DFT results

When the (001) facet of ullmannite-type IrSbSe (9.3 Å slab) is calculated with DFT-r2SCAN, the calculated bandgap energy is 0.3 eV. We ran r²SCAN+rVV10 on a neutral interstitial copper atom in cubic CrF6La (No. 225) (pure-element reservoirs, 32-atom supercell) and found that its E_f is 3.6 eV.